barium gallium germanide Ba$_{2}$Ga$_{3}$Ge (Pmm2, no. 25), (310) facet by r2SCAN+rVV10 => E$_{surf}$ 0.9 J/m^2
double perovskite Cs$_{2}$BiCuCl$_{6}$ (111) by r2SCAN+rVV10 => E$_{surf}$ 0.2 J/m^2